LC-ωPBE gives Sr4N2HBr (space group R-3m, No. 166) a theoretical minimum vertical band gap of 7.988 eV.
HSE06 hybrid DFT gives Li2MoS4 (space group Fd-3m, No. 227) a volume per atom of 20.2 Å³/atom.
GAM gives Mg2NiGaO6 (space group R3) (-0.5% biaxial strain in the (0001) plane) a net magnetization of 0.10 μB/atom.
r2SCAN+rVV10 predicts that TiTaSe4 (space group C2/m, No. 12) (at the lattice parameters of HfTaSe4) has an average DOS within approximately ±0.2 eV of the Fermi level of 0.510 states/eV per atom.
TASK predicts that Sn3Pb3C4Ge2 (space group Pmm2, No. 25) ([100] axis strained uniaxially by -3%) has an average DOS within approximately ±0.4 eV of the Fermi level of 0.126 states/eV per atom.
r2SCAN+rVV10+SOC predicts that BaSrSbI (space group R3m, No. 160) has a conduction-band effective mass of 0.39 m_0.
HSE06 hybrid DFT predicts that KAu2P (space group I-42d, No. 122) ((001)-plane biaxial strain: -1.5%) (remark: doubtful) has a theoretical minimum vertical band gap of 1.268 eV, a hole effective mass (harmonic mean over directions) of 0.272 m_0, a ΔE vs. the undeformed cell of 0.987 meV atom⁻¹ and a mean in-plane stress (negative in compression) of -0.328 GPa.
vdW-DF-cx gives La9Fe2Sn3 (space group P-3m1, No. 164) an average DOS within approximately ±0.4 eV of the Fermi level of 0.775 states/eV per atom.